Sc2Ni2Ge (Immm), +3% (010) biaxial strain, out-of-plane dimension fixed; DFT (LDA); calculated band gap: 0.0 eV